CsCrCl3 (C2/c) by r²SCAN+U+rVV10 -> elastic stiffness constant C<sub>44</sub> 4.1 GPa, elastic stiffness constant C<sub>55</sub> 7.2 GPa, elastic stiffness constant C<sub>66</sub> 12.6 GPa, elastic stiffness constant C<sub>15</sub> 0.4 GPa, elastic stiffness constant C<sub>25</sub> -0.4 GPa, elastic stiffness constant C<sub>35</sub> -4.0 GPa
C<sub>7</sub>H<sub>3</sub>Br<sub>2</sub>NO (P-1) by r²SCAN+rVV10 -> N 2p PDOS per atom integrated over occupied states 3.5, VBM-referenced center of mass of the occupied N 2p partial DOS -3.23 eV, Br 4p PDOS per atom integrated over occupied states 5.0, VBM-referenced center of mass of the occupied Br 4p partial DOS -2.44 eV
ZnBa<sub>2</sub>Sb<sub>2</sub> (Ibam) by r²SCAN+rVV10 -> first-order pressure coefficient of the electronic gap -26.8 meV/GPa, calculated volume deformation potential of the band gap a<sub>V</sub> 0.98 eV, calculated direct band gap deformation potential ∂E<sub>g</sub>,dir/∂ln V 1.28 eV, bulk modulus B 36.6 GPa
CaNaPS<sub>4</sub> (P2<sub>1</sub>/m) by r²SCAN -> electron DOS effective mass 1.1 mₑ, N<sub>C</sub> (300 K) 2.7e+19 per cm³, CB1–CB2 separation 0.26 eV, effective hole mass 1.4 mₑ, DOS effective mass m*<sub>DOS</sub> (holes) 2.5 mₑ, N<sub>v</sub> at 300 K 9.8e+19 per cm³
Sn<sub>2</sub>AuFr (Cmcm) by HSE -> calculated energy band gap 0.00 eV
GaSb4F13 (I-4) by HSE -> calculated energy band gap 5.78 eV
RbCu4Se3 (P4/mmm) by r²SCAN -> DOS(E<sub>F</sub>) 0.39 per eV per atom
C<sub>12</sub>H<sub>8</sub>N<sub>4</sub>NiO<sub>2</sub> (P2<sub>1</sub>/c) by r²SCAN+rVV10 -> formation enthalpy -0.11 eV atom⁻¹
AgCoLa<sub>2</sub> (P2<sub>1</sub>/m) by r²SCAN -> mean atomic volume 25.9 Å³ per atom
In<sub>2</sub>Mg<sub>2</sub>CaBa (P-3m1) by r²SCAN -> bulk elastic modulus 32 GPa
hydrogen hexatitanate (C2/m) by r²SCAN -> electron DOS effective mass 12 mₑ, N<sub>C</sub> (300 K) 1.1e+21 per cm³, CB1–CB2 separation 0.05 eV, effective hole mass 13 mₑ, DOS effective mass m*<sub>DOS</sub> (holes) 17 mₑ, N<sub>v</sub> at 300 K 1.8e+21 per cm³
C7H16ClNO4 (P21) by HSE -> calculated energy band gap 7.25 eV